Calculated properties

1. BN monolayer supported on a polar α-In2Se3-like Al2Se3 monolayer, √7×√7 on √3×√3 cells, rotated by 11°, the polar layer strained to fit, the polar layer's dipole towards BN, which lies on its fourfold side: r2SCAN+rVV10 (remark: not checked against measurements) valence band maximum relative to the vacuum above (at 0.37 of the way from Γ to K in the supercell's folded zone) -5.008 eV, contribution of layer 1 from the bottom to the valence band maximum 100 %, contribution of layer 2 from the bottom to the valence band maximum 0.00 %, conduction band minimum relative to the vacuum above (at M in the supercell's folded zone) -2.919 eV, CBM weight on layer 1 from the bottom 99 %, CBM weight on layer 2 from the bottom 1 %
2. MoS2 monolayer supported on a polar α-In2Se3-like Ga2S3 monolayer, 30°-twisted 2×2-on-√3×√3 heterostructure, misfit strain in the polar layer, its tetrahedral side in contact, its dipole directed toward MoS2: rev-vdW-DF2 with spin-orbit coupling (remark: not checked against measurements) valence band maximum relative to the vacuum above (at 0.47 of the way from Γ to K in the supercell's folded zone) -5.735 eV, contribution of layer 1 from the bottom to the valence band maximum 100 %, contribution of layer 2 from the bottom to the valence band maximum 0.00 %, conduction band minimum relative to the vacuum above (at K in the supercell's folded zone) -4.413 eV, CBM weight on layer 1 from the bottom 0.00 %, CBM weight on layer 2 from the bottom 100 %
3. a parallel bilayer of ZrSe2 on GaSe in AbbA CaB stacking, sites lettered from the bottom, anions in capitals, strained to a common lattice: HSE06 on r2SCAN+rVV10 geometries (remark: not checked against measurements) valence band edge E_v relative to the upper vacuum level (at fractional position 0.18 along the line from Γ to K) -6.129 eV, contribution of layer 1 from the bottom to the valence band maximum 85 %, contribution of layer 2 from the bottom to the valence band maximum 15 %, vacuum-aligned CBM at M (top-side vacuum reference) -5.029 eV, CBM weight on layer 1 from the bottom 1 %, CBM weight on layer 2 from the bottom 99 %
4. 4-layer stack of H-MoTe2 in AbA CaC AcA CbC stacking, stacking written from the bottom layer up, anion sites capitalized: rev-vdW-DF2 (remark: not checked against measurements) valence band edge referenced to the upper vacuum level -5.039 eV, conduction band edge with respect to the vacuum level above the slab -4.212 eV
5. antiparallel bilayer of CdI2-type PbCl2 on InSe in AbbA BaC stacking, atomic planes listed from the bottom, A/B/C for anions, layers strained to share one in-plane unit cell: optB86b-vdW (remark: not checked against measurements) valence band edge referenced to the upper vacuum level -5.991 eV, conduction band edge with respect to the vacuum level above the slab -4.673 eV
6. antiparallel bilayer of GaSe-type AlTe on InSe in AbbA CbbC stacking, atomic planes listed from the bottom, A/B/C for anions, layers strained to share one in-plane unit cell: r2SCAN+rVV10 (remark: not checked against measurements) valence band edge E_v relative to the upper vacuum level (at fractional position 0.19 along the line from Γ to K) -5.438 eV, contribution of layer 1 from the bottom to the valence band maximum 24 %, contribution of layer 2 from the bottom to the valence band maximum 76 %, conduction band minimum at Γ relative to the top vacuum level -4.121 eV, CBM weight on layer 1 from the bottom 91 %, CBM weight on layer 2 from the bottom 9 %
7. untwisted (0°) GaSe bilayer with AbbA BccB interlayer registry, stacking written from the bottom layer up, anion sites capitalized: rev-vdW-DF2 with spin-orbit coupling (remark: not checked against measurements) valence band edge E_v relative to the upper vacuum level (at fractional position 0.14 along the line from Γ to K) -5.657 eV, contribution of layer 1 from the bottom to the valence band maximum 49 %, contribution of layer 2 from the bottom to the valence band maximum 51 %, conduction band minimum at Γ relative to the top vacuum level -4.304 eV, CBM weight on layer 1 from the bottom 50 %, CBM weight on layer 2 from the bottom 50 %
8. 3-layer stack of InSe in AbbA BccB AbbA stacking, stacking written from the bottom layer up, anion sites capitalized: optB86b-vdW (remark: not checked against measurements) valence band edge referenced to the upper vacuum level -5.674 eV, conduction band edge with respect to the vacuum level above the slab -4.882 eV
9. 8-layer 3R-MoSe2 (AbA BcB CaC AbA BcB CaC AbA BcB), stacking written from the bottom layer up, anion sites capitalized: rev-vdW-DF2 with spin-orbit coupling (remark: not checked against measurements) valence-band maximum (VBM) at Γ vs. vacuum above the slab -5.286 eV, contribution of layer 1 from the bottom to the valence band maximum 0.00 %, contribution of layer 2 from the bottom to the valence band maximum 0.00 %, contribution of layer 3 from the bottom to the valence band maximum 0.00 %, contribution of layer 4 from the bottom to the valence band maximum 0.00 %, contribution of layer 5 from the bottom to the valence band maximum 5 %
10. stack of α-In2Se3-type In2S3 (fourfold side down), α-In2Se3-type In2S3 (fourfold side down) and α-In2Se3-type In2S3 (fourfold side up) (bottom to top) in AbBcA BcCaB CbAaC stacking, stacking written from the bottom layer up, anion sites capitalized: r2SCAN+rVV10 (remark: not checked against measurements; rough, as the gap is nearly or fully closed) valence band edge E_v relative to the upper vacuum level (at fractional position 0.39 along the line from Γ to K) -5.663 eV, contribution of layer 1 from the bottom to the valence band maximum 0.00 %, contribution of layer 2 from the bottom to the valence band maximum 52 %, contribution of layer 3 from the bottom to the valence band maximum 48 %, conduction band minimum at Γ relative to the top vacuum level -5.583 eV, CBM weight on layer 1 from the bottom 94 %
11. AbC AcB-stacked antiparallel bilayer PtSe2, vertical pressure P_z = 8 GPa, site labels in bottom-up order, uppercase anions: rev-vdW-DF2 with spin-orbit coupling (remark: not checked against measurements) valence band edge E_v relative to the upper vacuum level (at fractional position 0.21 along the line from Γ to K) -4.885 eV, contribution of layer 1 from the bottom to the valence band maximum 54 %, contribution of layer 2 from the bottom to the valence band maximum 46 %, conduction band edge position E_c relative to the upper vacuum level, at 0.50 of the way from the zone center to M -4.670 eV, CBM weight on layer 1 from the bottom 44 %, CBM weight on layer 2 from the bottom 56 %
12. 5-layer stack of BN in Ab Bc Cb Ba Ab stacking, stacking written from the bottom layer up, anion sites capitalized: rev-vdW-DF2 with spin-orbit coupling (remark: not checked against measurements) vacuum-aligned VBM at K (upper-side vacuum) -5.757 eV, contribution of layer 1 from the bottom to the valence band maximum 100 %, contribution of layer 2 from the bottom to the valence band maximum 0.00 %, contribution of layer 3 from the bottom to the valence band maximum 0.00 %, contribution of layer 4 from the bottom to the valence band maximum 0.00 %, contribution of layer 5 from the bottom to the valence band maximum 0.00 %
13. 5-layer stack of MoS2 in AbA CaC AbA BaB AbA stacking, stacking written from the bottom layer up, anion sites capitalized: r2SCAN+rVV10 (remark: not checked against measurements) valence-band maximum (VBM) at Γ vs. vacuum above the slab -5.538 eV, contribution of layer 1 from the bottom to the valence band maximum 5 %, contribution of layer 2 from the bottom to the valence band maximum 23 %, contribution of layer 3 from the bottom to the valence band maximum 39 %, contribution of layer 4 from the bottom to the valence band maximum 27 %, contribution of layer 5 from the bottom to the valence band maximum 6 %
14. 5-layer stack of WS2 in AbA BcB AbA BaB CbC stacking, stacking written from the bottom layer up, anion sites capitalized: optB86b-vdW (remark: not checked against measurements) valence band edge referenced to the upper vacuum level -5.257 eV, conduction band edge with respect to the vacuum level above the slab -4.161 eV
15. monolayer HfS2 on monolayer H-MoTe2 in antiparallel AbA BaC stacking, atomic planes listed from the bottom, A/B/C for anions, layers strained to share one in-plane unit cell: rev-vdW-DF2 with spin-orbit coupling (remark: not checked against measurements; rough, as the gap is nearly or fully closed) vacuum-aligned VBM at K (upper-side vacuum) -5.348 eV, contribution of layer 1 from the bottom to the valence band maximum 100 %, contribution of layer 2 from the bottom to the valence band maximum 0.00 %, vacuum-aligned CBM at M (top-side vacuum reference) -5.426 eV, CBM weight on layer 1 from the bottom 2 %, CBM weight on layer 2 from the bottom 98 %
16. CuInP2S6 single layer adopting the CuInP2S6-type lattice, -4% equibiaxial strain, geometry optimization from a polar initial guess, dipole moment upward: DFT-PBEsol (remark: not checked against measurements) valence band edge referenced to the upper vacuum level -5.463 eV, conduction band edge with respect to the vacuum level above the slab -3.652 eV
17. WSe2 (3 layers, stacking AbA/BaB/AbA), stacking written from the bottom layer up, anion sites capitalized: rev-vdW-DF2 (remark: not checked against measurements) valence band edge referenced to the upper vacuum level -5.142 eV, conduction band edge with respect to the vacuum level above the slab -4.001 eV
18. a bilayer of WSSe (Se-W-S from the bottom) on MoSSe (Se-Mo-S from the bottom) in AbA CaC stacking, sites lettered from the bottom, anions in capitals, strained to a common lattice: rev-vdW-DF2 (remark: not checked against measurements) valence band edge referenced to the upper vacuum level -5.930 eV, conduction band edge with respect to the vacuum level above the slab -5.133 eV
19. two-dimensional α-type In2Se3 monolayer, subjected to -2% biaxial strain, after structural optimization of a polar input geometry, tetracoordinate metal beneath hexacoordinate metal: DFT-r2SCAN (remark: not checked against measurements) valence band edge referenced to the upper vacuum level -6.586 eV, conduction band edge with respect to the vacuum level above the slab -5.334 eV
20. bilayer of α-In2Se3-type Ga2S3 (fourfold side down) in AbBcA CaAbC stacking, stacking written from the bottom layer up, anion sites capitalized: optB86b-vdW (remark: not checked against measurements) valence band edge referenced to the upper vacuum level -6.928 eV, conduction band edge with respect to the vacuum level above the slab -6.576 eV
21. AbC BaC-stacked antiparallel heterobilayer of SnS2 on HfS2, atomic planes listed from the bottom, A/B/C for anions, layers strained to share one in-plane unit cell: rev-vdW-DF2 (remark: not checked against measurements) valence band edge referenced to the upper vacuum level -6.633 eV, conduction band edge with respect to the vacuum level above the slab -5.508 eV
22. an antiparallel bilayer of PtS2 on GaS in AbbA BaC stacking, sites lettered from the bottom, anions in capitals, strained to a common lattice: HSE06 on r2SCAN+rVV10 geometries (remark: not checked against measurements) valence band edge E_v relative to the upper vacuum level (at fractional position 0.23 along the line from Γ to K) -6.609 eV, contribution of layer 1 from the bottom to the valence band maximum 60 %, contribution of layer 2 from the bottom to the valence band maximum 40 %, conduction band edge position E_c relative to the upper vacuum level, at 0.46 of the way from the zone center to M -4.383 eV, CBM weight on layer 1 from the bottom 2 %, CBM weight on layer 2 from the bottom 98 %
23. a bilayer of WSSe (Se-W-S from the bottom) on WSe2 in AbA BaB stacking, sites lettered from the bottom, anions in capitals, strained to a common lattice: rev-vdW-DF2 (remark: not checked against measurements) valence band edge referenced to the upper vacuum level -5.872 eV, conduction band edge with respect to the vacuum level above the slab -4.576 eV
24. monolayer MoSe2 capped with two WSe2 layers in an overall AbA CaC AbA registry, atomic planes listed from the bottom, A/B/C for anions, layers strained to share one in-plane unit cell: DFT (LDA) (remark: not checked against measurements) valence band edge referenced to the upper vacuum level -5.164 eV, conduction band edge with respect to the vacuum level above the slab -4.123 eV
25. AbC BaC-stacked antiparallel heterobilayer of PtSe2 on HfSe2, atomic planes listed from the bottom, A/B/C for anions, layers strained to share one in-plane unit cell: rev-vdW-DF2 (remark: not checked against measurements) valence band edge referenced to the upper vacuum level -5.804 eV, conduction band edge with respect to the vacuum level above the slab -5.392 eV
26. double-layer WSSe with AbA BcB stacking order and S-terminated outer surfaces (planes S, W, Se, Se, W, S), stacking written from the bottom layer up, anion sites capitalized: DFT (LDA) (remark: not checked against measurements) valence band edge referenced to the upper vacuum level -5.916 eV, conduction band edge with respect to the vacuum level above the slab -4.493 eV
27. an SnS-type monolayer of GeS, at +2% biaxial strain, relaxed from a polar start: DFT (LDA) (remark: not checked against measurements) valence band edge referenced to the upper vacuum level -4.994 eV, conduction band edge with respect to the vacuum level above the slab -3.533 eV
28. parallel bilayer of WSi2N4 on MoSi2N4 in AbBcBbA CaAbAaC stacking, atomic planes listed from the bottom, A/B/C for anions, layers strained to share one in-plane unit cell: rev-vdW-DF2 (remark: not checked against measurements) valence band edge referenced to the upper vacuum level -5.364 eV, conduction band edge with respect to the vacuum level above the slab -3.979 eV
29. parallel-aligned SnSe2 homobilayer with AbC/AbC registry, stacking written from the bottom layer up, anion sites capitalized: rev-vdW-DF2 with spin-orbit coupling (remark: not checked against measurements) valence-band maximum (VBM) at Γ vs. vacuum above the slab -6.053 eV, contribution of layer 1 from the bottom to the valence band maximum 50 %, contribution of layer 2 from the bottom to the valence band maximum 50 %, vacuum-aligned CBM at M (top-side vacuum reference) -5.540 eV, CBM weight on layer 1 from the bottom 50 %, CBM weight on layer 2 from the bottom 50 %
30. monolayer H-MoTe2 on a polar monolayer of α-In2Se3, 2×2 on √3×√3 cells, rotated by 30°, the polar layer strained to fit, the polar layer's dipole away from H-MoTe2, which lies on its sixfold side: r2SCAN+rVV10 (remark: not checked against measurements; rough, as the gap is nearly or fully closed) valence band maximum relative to the vacuum above (at K in the supercell's folded zone) -5.077 eV, contribution of layer 1 from the bottom to the valence band maximum 0.00 %, contribution of layer 2 from the bottom to the valence band maximum 100 %, lowest conduction band energy (at Γ of the folded supercell zone) minus the top vacuum energy -5.087 eV, CBM weight on layer 1 from the bottom 81 %, CBM weight on layer 2 from the bottom 19 %
31. bilayer heterostructure of H-WSTe atop MoSe2 (stacking sequence AbA BaB, S-W-Te with S at the interface), atomic planes listed from the bottom, A/B/C for anions, layers strained to share one in-plane unit cell: r2SCAN+rVV10 (remark: not checked against measurements) valence-band maximum (VBM) at Γ vs. vacuum above the slab -3.867 eV, contribution of layer 1 from the bottom to the valence band maximum 54 %, contribution of layer 2 from the bottom to the valence band maximum 46 %, CB edge position (0.56 of the way from the zone centre to K) vs. top vacuum level -3.063 eV, CBM weight on layer 1 from the bottom 5 %, CBM weight on layer 2 from the bottom 95 %
32. bilayer heterostructure of H-MoSTe atop MoSe2 (stacking sequence AbA CaC, S-Mo-Te with S at the interface), atomic planes listed from the bottom, A/B/C for anions, layers strained to share one in-plane unit cell: optB86b-vdW (remark: not checked against measurements) valence band edge referenced to the upper vacuum level -3.849 eV, conduction band edge with respect to the vacuum level above the slab -3.478 eV